compound & case & functional & remark & result \\
\hline
non-defective Al-O bond near the Al$_2$O$_3$-on-Ge(001) interface & 0.9 Å into the amorphous Al2O3 from interface 1, the upper (001) face of Ge against Al2O3, total charge 0, reaction: Al-O + H2O → Al-OH + H-O & RPBE & one path at one site in one model; an end point may not be fully relaxed; the end is hardly a minimum; not checked against measurements & final-state energy relative to the isolated neutral site and gas-phase H$_2$O 1.04 eV \\
monolayer of NbOI$_2$-type NbOClBr (Cl and Br on alternate bridges, with the metals paired across Cl) & in a form with the cell's two metals shifted opposite ways, on the polar form's lattice & r²SCAN & not checked against measurements & E$_{rel}$ (reference: polar structure) 10.10 meV per 8-atom cell \\
Si$_{30}$C$_{10}$O$_{55}$H$_{30}$ model of organosilicate glass (SiCOH) with a methyl-to-silicon ratio of 1:3 & reaction Si-O + CH3OH → Si-OCH3 + H-O of one molecule with one Si-O bond, attack on the Si of an SiO4 unit at one 1.62 Å bond chosen for a low saddle point, leaving O shared by 2 Si with a bridging angle of 122° & r2SCAN+rVV10 & the glass is a bond-switching model; a higher saddle may lie on the way & calculated HOMO–LUMO gap of the transition-state cell at Γ 6.18 eV \\
bare W(110) & surface W atom (bonded to 10 W, and to O of the adsorbate; 0.3 Å above the adsorbate-free surface's top heavy atom) beside intact adsorbed O2, coverage 0.88 per nm² & RPBE ΔSCF on r2SCAN+rVV10 geometries & its lab check passed, but had no case like this; at best metastable, as a reacted form is lower & W 4f7/2 binding energy (referenced to the Fermi level, calibrated to one measured line) 31.54 eV; W 4f7/2 binding energy shift relative to the substrate peak 0.15 eV \\
O vacancy near the a-Al$_2$O$_3$/monolayer-WSe$_2$ interface & layer: amorphous Al$_2$O$_3$, distance from interface 2: 4.3 Å, bonded atoms: 3 Al & TASK & one site in one model; a metastable level in HSE06; the same calculation in HSE06 missed its lab check & energy separation from the monolayer WSe$_2$ VBM up to the (+1/0) transition level 1.44 eV \\
HfO2 on Ge(001) & Ge atom (bonded to 3 Ge at 2.51 to 2.61 Å; 0.0 Å from the defect's centre; 0.2 Å into the Ge from the interface) at a Ge dangling bond (backed by three Ge) (charge -1; 0.2 Å into the Ge from the interface) in a stack & PBEsol ΔSCF on HSE06 geometries & atoms' shifts narrowly missed their lab check; one small model of the interface & defect-induced shift in the Ge 2p binding energy of the same atom -0.77 eV; Ge 2p initial-state shift referenced to the same atom without the defect -0.72 eV; final-state contribution to the Ge 2p core-level shift relative to the same atom without the defect -0.05 eV \\
gas-phase dissociative electron attachment e⁻ + Si(OH)2(OEt)2 → Si(OH)2(OEt) + OEt⁻ & - & CCSD(T)//ωB97X-D3(BJ) & not checked against measurements & 0 K thermochemical threshold energy 3.75 eV \\
Si(110):H (1 H per top Si) & etch step (*Si)(*SiH)SiF2 + H2O2(g) → (*SiH)SiF2(OH) + *Si(OH) (H2O2 breaking the Si-Si back bond; once the site has reacted with 1 HF), lateral cell size: 1.25 nm² & r2SCAN+rVV10 & - & r(Si–O) of the shorter new bond in the product 1.65 Å; interatomic distance of the longer newly formed Si-O bond in the product 1.66 Å \\
(In, Ta) co-doped SrHfO$_3$ perovskite (1 In and 1 Ta on Hf sites per 8 f.u.) & lowest-energy configuration found, relaxed to zero stress, space group P-1 & HSE06 on r2SCAN+rVV10 geometries & not checked against measurements & calculated bandgap 4.82 eV \\
Ce-substituted Pbca HfO$_2$ (antipolar orthorhombic), Ce/(all cations) = 12.5% & epitaxial constraint: polar phase (111), biaxial strain -2%, orientation of lowest energy for this phase, 1 SQS, Hf$_{28}$Ce$_4$O$_{64}$ & r2SCAN+rVV10 & - & mean net Bader charge of Ce 2.41 e; mean net Bader charge of Hf 2.73 e; mean net Bader charge of O -1.34 e \\
the reaction SiH4* + Br* → SiH3* + HBr* on Mo(321) precovered with 6.3 Br per nm² & 1.11 nm² cell & RPBE//rev-vdW-DF2 & not checked against measurements; the layer rearranges into a higher form than its reference, and a lower one may exist; an adsorbed state may be short-lived; it may split as it lands & ΔE$_{rxn}$ (species adsorbed separately) 0.13 eV \\
the aqueous cleavage of the Zn-O bond of Zn(OH)(H2O)2-OIn(OH)2(H2O) (a cluster model of an oxide of In, Ga, Zn or Sn, such as IGZO or ITO) by HF & 3 further explicit waters, etchant at 1 mol/L, a path on which the metal first binds the new group & LC-ωPBE-D3(BJ)/SMD//B3LYP-D4 & this method missed its lab check; includes the metal's uptake of water; the metal may hold too few waters; forms with a further bridge, which can be much lower, were left out & ΔG(separated reactants → reactant complex) at 25 °C -28.4 kJ mol⁻¹; G$_{rel}$ of the 1st TS (forming Zn–F bond, 25 °C, zero at separated reactants) -14.3 kJ mol⁻¹; ΔG(INT) relative to isolated reactants (bond unbroken, new metal-bound group other than H₂O, T = 25 °C) -39.2 kJ mol⁻¹; relative Gibbs free energy of transition state 2 vs. separated reactants, Zn–O bond forming and Zn–O bond breaking, at 25 °C 0.9 kJ mol⁻¹; ΔG$_{PC}$ relative to isolated reactants (T = 25 °C) -26.6 kJ mol⁻¹ \\
aqueous-phase scission of the silicon–oxygen bond in SiF$_3$-OSi(OH)$_3$ (a molecular model for SiO$_2$) by the HF$_2$⁻ ion & 1 explicit waters beyond the reactants, c(etchant) = 1 mol/L, associative & LC-ωPBE-D3(BJ)/SMD//B3LYP-D4 & this method missed its lab check; with so few waters the separated reactants lie too high, so the etchant seems too reactive & Gibbs free energy of the third intermediate (adduct) relative to the separated reactants at 25 °C -36.1 kJ mol⁻¹; relative Gibbs energy of TS4 (Si-O bond breaking, 25 °C, separated reactants set to zero) -17.0 kJ mol⁻¹; ΔG$_{PC}$ relative to isolated reactants (T = 25 °C) -39.0 kJ mol⁻¹ \\
GaN/Si$_3$N$_4$ heterostructure formed on the polar surfaces of GaN & Si atom (bonded to 3 N at 1.64 to 1.71 Å; 1.9 Å from the defect's centre; 4.5 Å into the amorphous Si3N4 from the interface at the N face (000-1) of GaN) at an N vacancy (charge +3; 5.3 Å into the amorphous Si3N4 from the interface at the N face (000-1) of GaN) in a stack & PBEsol ΔSCF on HSE06 geometries & atoms' shifts narrowly missed their lab check; one small model of the interface; includes a wider rearrangement of the stack; the frozen core made Si's shifts 12% too large in test molecules & core-level shift (CLS) of Si 2p from its mean binding energy inside the pristine (defect-free) amorphous Si$_3$N$_4$ 0.85 eV; initial-state part of ΔE$_B$(Si 2p) w.r.t. the mean E$_B$ of interior sites in amorphous Si$_3$N$_4$ with the defect absent 1.23 eV; core-hole relaxation contribution to the Si 2p chemical shift vs. the defect-free a-Si$_3$N$_4$ interior average -0.38 eV \\
pristine anatase TiO$_2$(101) & Cl atom (bonded to Ti of the surface) of reacted SiH2Cl2 (split into ClH2Si (on O and Ti) and Cl (on Ti)), coverage 0.86 × 10¹⁴ cm⁻² & HSE06 ΔSCF on r2SCAN+rVV10 geometries & not checked against measurements; other products may be lower & Cl 2p3/2 binding energy minus that of Cl bonded to Si in gaseous SiH$_2$Cl$_2$ -3.07 eV \\
AlN (P63mc) with Si on 1.39% of the Al sites (6.7×10²⁰ cm⁻³) & periodic array of neutral dopants, at the undoped r2SCAN lattice, site symmetry m, no spin-orbit coupling & LAK on r2SCAN geometries & not checked against measurements; another form is close in energy, and other methods may prefer it & change in energy on doping of the lowest component of the split majority-spin conduction band edge -1.205 eV; fraction of the majority-spin conduction-band-edge spectral weight in the lowest of its split levels 9 %; energy change from undoped to doped crystal for the second-lowest majority-spin sublevel of the conduction band minimum 0.027 eV; percentage spectral weight of the second-lowest split CBM level, majority-spin channel 89 % \\